Computed values

crystal & symmetry & system & method & remark & E$_f$ [eV] \\
\hline
RhCu$_5$ & Cmmm, #65 & neutral rhodium vacancy (VRh), 36-atom simulation cell, Cu-rich chemical potentials & hybrid DFT (HSE06) & doubtful: it includes the strain energy of another functional's geometry & 0.95 \\